First-principles data

Within r2SCAN molecular dynamics, the recoil ejection of SiF3 from the surface of H/Si(110) (initially one H atop each surface Si) with 3.2 × 10¹⁴ cm⁻² of added HF (kick along the outward normal to the group SiF3 as a whole, which has 1 Si-Si bond to the surface and whose Si lies 0.97 Å below the highest atom, 1.25 nm² cell at 0 K, one trajectory after a recoil of 5.712 eV) is found to have a kinetic energy of the SiF3 along the normal (at 14.8 fs) of 5.02 eV, a kinetic energy of the SiF3 along the normal (at 31.3 fs) of 3.88 eV, a kinetic energy of the SiF3 along the normal (at 49.3 fs) of 2.83 eV, a kinetic energy of the SiF3 along the normal (at 70.3 fs) of 1.89 eV, a kinetic energy of the SiF3 along the normal (at 97.3 fs) of 1.11 eV and a kinetic energy of the SiF3 along the normal (at 133.3 fs) of 0.76 eV.